First-principles data

At the DFT (r2SCAN) level, Ti4CrWGa4 (space group P4/m) shows a ΔH_f of -0.37 eV atom⁻¹.